formula	system	functional	remark	theoretical initial band gap Eg of the thin slab with its surface states [eV]	vacuum-referenced highest occupied level of the unreacted slab [eV]	lowest unoccupied eigenvalue of the slab prior to the step (E_vac = 0) [eV]	theoretical thin-slab band gap with surface states for the product surface after any gaseous product has desorbed [eV]	top of the slab's occupied states referenced to vacuum after the step once any gaseous product has left [eV]	post-reaction slab LUMO (vs. vacuum, any volatile product removed) [eV]
(101)-oriented alpha-cristobalite SiO2 with a silanol number of 4.9 OH/nm2 (all single silanols)	reaction O-In(NMe2)2* + NH3 → O-In(NH2)(NMe2)* + HNMe2 (co-reactant's ligand exchange; following O-H* + In(NMe2)3 → O-In(NMe2)2* + HNMe2; the grafted In is bonded to one O and one OH of the surface), A_cell = 1.63 nm²	HSE06-D3(BJ)//r2SCAN+rVV10	the starting surface has a lower form	4.72	-6.25	-1.54	3.91	-5.77	-1.86